First-principles data

Ba2Ac2Fe4O11 in Cmmm by r2SCAN+U => net magnetic moment μ 0.0 μB/atom
C$_{12}$H$_{14}$CuN$_{4}$O$_{4}$ in P2$_{1}$, No. 4 by r2SCAN+rVV10 => net magnetic moment μ 0.0 μB/atom
Np$_{2}$Ce$_{2}$N$_{7}$ in Fd$\bar{3}$m, No. 227 by DFT-r2SCAN => net magnetic moment μ 0.1 μB/atom
TlCr5S8 in C2/m by DFT-r2SCAN => net magnetic moment μ 0.0 μB/atom
U$_{3}$MgTl$_{4}$Te$_{8}$ in R$\bar{3}$m, No. 166 by r2SCAN+rVV10 => net magnetic moment μ 0.5 μB/atom
V3Rh5 in Amm2 by DFT-r2SCAN => net magnetic moment μ 0.0 μB/atom
Sn$_{7}$Co$_{2}$Ba$_{3}$ in Cmmm, No. 65 by DFT-r2SCAN => net magnetic moment μ 0.0 μB/atom
Mn3Fe4 in I4/mmm by DFT-r2SCAN => net magnetic moment μ 0.5 μB/atom
ZnCoLa$_{2}$N in P4/mmm, No. 123 by DFT-r2SCAN => net magnetic moment μ 0.3 μB/atom
TlTi5Se8 in C2/m by DFT-r2SCAN => net magnetic moment μ 0.3 μB/atom
CsKPuCl6 in P-31c by r2SCAN+rVV10 => net magnetic moment μ 0.4 μB/atom
Cu$_{12}$Sb$_{4}$S$_{13}$ tetrahedrite by DFT-r2SCAN => net magnetic moment μ 0.1 μB/atom
W$_{3}$Sr$_{2}$O$_{10}$ in C2/m, No. 12 by r2SCAN+U => net magnetic moment μ 0.0 μB/atom
LaYCr2O8 in I-4m2 by r2SCAN+U => net magnetic moment μ 0.2 μB/atom
Cu$_{2}$AgSiS$_{4}$ in I$\bar{4}$2m, No. 121 by DFT-r2SCAN => net magnetic moment μ 0.1 μB/atom
CaBa$_{2}$ in R$\bar{3}$m, No. 166 by DFT-r2SCAN => net magnetic moment μ 0.0 μB/atom
Sc5MgIn3 in P63/mcm by DFT-r2SCAN => net magnetic moment μ 0.0 μB/atom
Rh$_{5}$FeTi$_{4}$ in P4/mmm, No. 123 by DFT-r2SCAN => net magnetic moment μ 0.3 μB/atom
Zn$_{4}$Pd$_{5}$Ti in P4/mmm, No. 123 by DFT-r2SCAN => net magnetic moment μ 0.0 μB/atom
Pt$_{2}$CrNb in P4/mmm, No. 123 by DFT-r2SCAN => net magnetic moment μ 0.5 μB/atom
AlCo$_{2}$Si in P4/mmm, No. 123 by DFT-r2SCAN => net magnetic moment μ 0.3 μB/atom
SnSrBa$_{2}$N in P4/mmm, No. 123 by r2SCAN+rVV10 => net magnetic moment μ 0.2 μB/atom
PaCaSr$_{2}$O$_{6}$ in P2$_{1}$/c, No. 14 by DFT-r2SCAN => net magnetic moment μ 0.1 μB/atom
AlFe$_{6}$Sc$_{12}$ in Im$\bar{3}$, No. 204 by DFT-r2SCAN => net magnetic moment μ 0.4 μB/atom
Rb3CdNi2F9 in P-3m1 by r2SCAN+U => net magnetic moment μ 0.0 μB/atom
CsBaFe2Cl8 in C2/m by r2SCAN+U+rVV10 => net magnetic moment μ 0.8 μB/atom
Ba$_{5}$P in C2/m, No. 12 by DFT-r2SCAN => net magnetic moment μ 0.0 μB/atom
In$_{2}$Pt$_{9}$W in P4/mmm, No. 123 by DFT-r2SCAN => net magnetic moment μ 0.0 μB/atom
RhMnLi$_{2}$O$_{6}$ in C2, No. 5 by DFT-r2SCAN => net magnetic moment μ 0.0 μB/atom
Ca2Rh2O7 in Fd-3m by DFT-r2SCAN => net magnetic moment μ 0.4 μB/atom
MnScGe in Pnma, No. 62 by DFT-r2SCAN => net magnetic moment μ 0.0 μB/atom
Pt$_{2}$FeO$_{6}$ in P$\bar{3}$1m, No. 162 by DFT-r2SCAN => net magnetic moment μ 0.1 μB/atom